{"formula": "reaction NiCp(NO)(g) + 2 SiH3CH3(g) → NiSi2(s) + CpH(g) + HCHO(g) + 3/2 H2(g) + CH3(g) + NH3(g)", "xc": "optB88-vdW//rev-vdW-DF2", "remark": "this method missed its lab check, putting depositions too far uphill", "electronic reaction energy [eV]": -0.08, "reaction free energy with each gas at 1 bar (200 °C) [eV]": -1.58, "reaction free energy with each gas at 1 bar (300 °C) [eV]": -1.89, "reaction free energy with each gas at 1 bar (400 °C) [eV]": -2.20}
{"formula": "wurtzite ZnO", "sg": "P63mc", "case": "Mn on Zn's site, charge +1, spin 2, about Cs symmetry, nucleus: O with 1 Mn at 1.90 Å and 3 Zn at 2.02 to 2.07 Å, 1.9 Å from the atom with the most spin", "xc": "PBEsol on HSE06 geometries", "isotropic ¹⁷O hyperfine coupling a [MHz]": -7.18, "axial ¹⁷O hyperfine coupling b (A∥ = a + 2b) [MHz]": 2.26, "quadrupole coupling eQVzz/h of ¹⁷O [MHz]": -1.72, "net spin on the atom (in its Voronoi cell) [electrons]": 0.077}
{"formula": "breaking of the Ti-O bond in a cluster model of TiO₂, Ti(OH)₂F-OTi(OH)₃, by HF with H₃O⁺ participation in the aqueous phase", "case": "explicit solvation by 3 extra waters, 1 molar etchant in preassociated form, bond from metal to entering group formed first", "xc": "PBE0-D3(BJ)/SMD//B3LYP-D4", "remark": "this method missed its lab check; the metal has fewer neighbors than in many solids, so may react far more easily than its film; the metal may hold too few waters; ωB97M-V's barriers on metals are below measured ones; forms with a further bridge, which can be much lower, were left out", "Gibbs energy barrier at 25 °C (largest rise from the reactants or any minimum reached first) [kJ/mol]": 55.6, "log10 of the Eyring rate per bond in s⁻¹ (25 °C, 1 mol/L of preassociated etchant)": 3.0}
{"formula": "non-crystalline SiO₂ with 4.1 surface OH groups per square nanometer", "case": "bis(ethylcyclopentadienyl)ruthenium adsorbed on a full inhibitor layer of 1,2,4-triazole (bound by triazole + OH* → C2H2N3* + H2O; 3.4 per nm²), less one molecule per cell,, 1.45 nm² periodic slab model", "xc": "transition-state theory on ωB97M-V//r2SCAN+rVV10", "remark": "not checked against measurements; one patch of a glass that a learned potential made; the slab has a lower form; with estimated vibrations", "Arrhenius activation energy of molecular desorption (250 °C) [eV]": 0.86, "log10 of the rate constant of molecular desorption in s⁻¹ (150 °C)": 7.9, "log10 of the rate constant of molecular desorption in s⁻¹ (250 °C)": 9.9, "log10 of the rate constant of molecular desorption in s⁻¹ (350 °C)": 11.2}
{"formula": "monoclinic HfO₂", "sg": "P2₁/c", "case": "(Nb(Hf)–Si(Hf)) defect complex, charge +1, C1 symmetry, local vibrational mode: the highest of 2, mainly a stretch of O-Si", "xc": "DFT (r2SCAN)", "remark": "its lab check passed, but had no case like this", "harmonic wavenumber [cm-1]": 947, "harmonic wavenumber (³⁰Si in place of ²⁸Si at the defect's Si) [cm-1]": 942, "harmonic wavenumber (¹⁸O in place of ¹⁶O at an O 1.64 Å from the defect's Si) [cm-1]": 909}
{"formula": "Ge", "case": "Hᵢ defect, at the measured lattice, charge +1, D3d symmetry, atom: the defect's H, with 2 Ge as neighbours", "xc": "DFT (r2SCAN)", "bond angle Ge-H-Ge [degrees]": 180}
{"formula": "reaction CH₃CF₂(g) + e⁻ → CF₂(g) + CH₃⁺(g) + 2e⁻", "case": "parent molecule: 1,1-difluoroethyl radical", "xc": "ωB97M-V//ωB97X-D3(BJ)", "remark": "not checked against measurements", "thermochemical threshold energy at 0 K [eV]": 12.22}
{"formula": "Ni(EtCp)2 adsorbed on bare Cu(111)", "case": "not dissociated, surface concentration 0.67E14 cm-2", "xc": "rev-vdW-DF2", "remark": "the same calculation in r2SCAN+rVV10 missed its lab check; at best metastable, as a reacted form is lower in r2SCAN+rVV10", "adsorption energy (negative if bound) [eV]": -1.16}
{"formula": "gas-phase dissociation Mn(MeCp)(CO)2⁻ → Mn(CO)2 + MeCp⁻", "xc": "ωB97M-V//ωB97X-D3(BJ)", "remark": "not checked against measurements", "dissociation energy at 0 K [eV]": 3.28}
{"formula": "TiN(001)–amorphous Al₂O₃–TiN(001) junction with O added at an areal density of 5.2 nm⁻²", "case": "N atom (bonded to 5 Ti at 2.07 to 2.20 Å; in the electrode's outer plane) in a stack", "xc": "LAK ΔSCF on r2SCAN geometries", "remark": "atoms' shifts narrowly missed their lab check; one small model of the interface; the stack has a lower, rebuilt form", "core-level N 1s binding energy (from the Fermi level, calibrated to one measured line) [eV]": 396.35, "core-level N 1s binding-energy shift (relative to the mean line inside the electrode) [eV]": -0.88}
{"formula": "Au", "sg": "Fm3̄m", "case": "suspended (110)-oriented film, 1.17 nm in thickness,, 8 monolayers, 300 K, transport along [001]", "xc": "PBEsol on rescaled r2SCAN geometries", "remark": "not checked against measurements", "ballistic conductance per width [G₀/nm]": 11.0, "ballistic conductance per cross-sectional area [×10¹⁵ S/m²]": 0.739, "ratio to the bulk's ballistic conductance per area": 0.837, "ratio to the bulk's conductivity (at the same constant relaxation time)": 0.695}
{"formula": "gas-phase reaction Ru(EtCp)Me(CO)2 + NH3 → Ru(EtCp)(NH2)(CO)2 + CH4", "xc": "CCSD(T)//PBE0-D3(BJ)", "remark": "not checked against measurements", "reaction enthalpy at 298 K [kJ/mol]": 13.6}
{"formula": "Os", "sg": "P6₃/mmc", "case": "isolated [21̄1̄0] nanowire with a diameter of 1.53 nm, made, 36 atoms per unit cell, T = 300 K, transport along the wire axis", "xc": "PBEsol on rescaled r2SCAN geometries", "remark": "not checked against measurements", "ballistic conductance (Fermi level shifted by -0.2 eV) [G₀]": 33.0, "ballistic conductance (Fermi level shifted by -0.1 eV) [G₀]": 34.5, "ballistic conductance (Fermi level shifted by +0.1 eV) [G₀]": 33.1, "ballistic conductance (Fermi level shifted by +0.2 eV) [G₀]": 29.1}
{"formula": "IrO₂/Ir(111) interface with fcc Ir and a thin melt-quenched IrO₂ layer", "case": "areal atomic density of layer 41 nm⁻², 2 samples averaged, 102 Å² periodic surface cell", "xc": "DFT (r2SCAN)", "remark": "a learned potential made the layer", "mean Ir-Ir bond length between added atoms and the substrate [Å]": 2.96, "mean Ir-O bond length between added atoms and the substrate [Å]": 2.05}
{"formula": "free-standing (101) slab of tetragonal (P42/nmc) ZrO₂ with 6 cation layers", "case": "both faces clean, 1 O vacancy and 2 substitutional Y (Zr site, mid-film) per 45 Å² cell, (hkl) in the 3.6 × 3.6 × 5.2 Å setting", "xc": "r2SCAN+rVV10", "remark": "not checked against measurements; the doped film is only metastable", "mean effective coordination number of Y": 7.6, "mean bond length of Y [Å]": 2.327, "mean Bader charge of Y [e]": 2.26, "shortest distance from Y to Y [Å]": 3.58, "shortest distance from Y to O vacancy [Å]": 4.04, "mean change in the bond vectors far from the dopants [Å]": 0.12}
{"formula": "cyclo[C(C(CH₂)₂)CHCHC(CH₃)CHCH]* → cyclo[C(C(CH₂)₂)CCHC(CH₃)CHCH]* + H* on Ru(101̄5)", "xc": "harmonic transition-state theory on RPBE//rev-vdW-DF2", "log10 of the forward rate constant in s⁻¹ (200 °C)": 3.1, "log10 of the forward rate constant in s⁻¹ (300 °C)": 4.7, "log10 of the forward rate constant in s⁻¹ (400 °C)": 5.8, "log10 of the backward rate constant in s⁻¹ (300 °C, per site at unit coverages)": 6.0}
{"formula": "scandium tin boride Sc₃SnB", "sg": "Pm3̄m", "case": "DFT-r2SCAN optimised crystal structure", "xc": "hybrid DFT (HSE06)", "mean Fermi velocity [×10⁵ m/s]": 3.05}
{"formula": "Ru substituted at the Mo position in non-crystalline Mo₂C", "case": "sample mean, one value per site", "xc": "RPBE on r2SCAN geometries", "remark": "not checked against measurements; a learned potential made the glass; some hops differ from the host atom's; sites were chosen for an easy hop of the host's atom", "binding energy to a neighbouring Mo vacancy (positive if they attract) [eV]": 0.14, "activation energy of the vacancy hop relative to Mo's own (barrier difference less binding) [eV]": -0.14}
{"formula": "amorphous 1:3:2 indium-gallium-zinc oxide", "case": "O atom (bonded to 3 In and 1 Zn; 3.88 Å from the defect) at an O vacancy holding one H (charge -1; as H on metal; the missing O was bonded to 1 In, 1 Ga and 2 Zn; nearest metals Zn at 1.4 Å, Ga at 1.6 Å, Zn at 2.3 Å, In at 2.4 Å and Ga at 3.4 Å)", "xc": "HSE06 on r2SCAN geometries", "remark": "such values missed their lab check; a learned potential made the glass; it may ionize in a larger cell; metals trap two of the electrons, and in HSE06 such forms are almost never as stable as charge +1", "quadrupole coupling C_Q of ¹⁷O [MHz]": 1.83}
{"formula": "gaseous Rh(EtCp)(CO)", "case": "name: carbonyl(ethylcyclopentadienyl)rhodium", "xc": "ωB97X-D3(BJ)", "remark": "a ground state's spin is unsure", "shortest Rh-C distance (center to ligand) [Å]": 1.846, "longest Rh-C distance (center to ligand) [Å]": 2.316, "C-Rh-EtCp angle [degrees]": 136}
{"formula": "bcc W(110) / L12 Al3Sc(111) junction", "case": "bottom layer first, 12 lower to 3 upper surface cells, strain at most 2.6%, close-packed rows parallel", "xc": "DFT (r2SCAN)", "remark": "an idealized interface", "interlayer spacing (between the lower W and the upper Al3Sc) [Å]": 2.28, "shortest W-Al distance (between the lower W and the upper Al3Sc) [Å]": 2.66, "shortest W-Sc distance (between the lower W and the upper Al3Sc) [Å]": 2.83}
{"formula": "the gas-phase reaction Mo(N(CH3)2)4 → Mo(N(CH3)2)3(CH3N) + CH3", "xc": "a collision-limit estimate on ωB97M-V//PBE0-D3(BJ) with Lindemann falloff", "remark": "not checked against measurements", "log10 of an upper bound on the rate constant in s⁻¹ (300 °C, in 100 Pa of N2)": 2.5}
{"formula": "a-InGaZnO₄ (cooling rate 270 K/ps)", "case": "Zn atom (with a share of the trapped electrons; neighbours O at 1.91, 1.94 and 1.94 Å; nearest metal Zn at 2.42 Å; 3.64 Å from the defect) at interstitial H (charge -1; as a hydroxyl; nearest metals In at 2.7 Å, In at 2.8 Å, Ga at 3.2 Å, In at 3.5 Å and Zn at 3.5 Å)", "xc": "LAK on r2SCAN geometries", "remark": "such values missed their lab check; a learned potential made the glass; it may ionize in a larger cell; metals trap two of the electrons, and in HSE06 such forms are almost never as stable as charge +1; the sign means little, as η is near 1", "quadrupole coupling C_Q of ⁶⁷Zn [MHz]": 9.4, "field-gradient asymmetry η": 0.96}
{"formula": "Se interstitial inside the layer of free-standing monolayer 1T-PtSe₂", "xc": "rev-vdW-DF2", "remark": "the same atoms are lower as another defect; such values missed their lab check", "transition level above valence band (0/-1) [eV]": 1.25, "transition level below conduction band (0/-1) [eV]": 0.05, "transition level relative to the vacuum level (0/-1) [eV]": -4.61}